DFT results

Calculations on Mg2CdHg2Se5 (I-4m2) with MACE-MPA-0 (machine-learned potential) yield a formation energy of -0.71 eV/atom.

Calculations on NbTa₂Se₂Te₄ (Cm, No. 8) with PBE+D3(BJ) yield a formation energy of -0.55 eV/atom.

Calculations on AlTa₄Te₄Se₄ (F-43m, No. 216) with LAK (remark: doubtful: it includes the strain energy of another functional's geometry) yield a formation energy of -0.61 eV/atom.

With r²SCAN+rVV10, we obtain for Sn₅CdO₆ (Cm, No. 8) (remark: doubtful: it includes the strain energy of another functional's geometry) a formation energy of -1.43 eV/atom.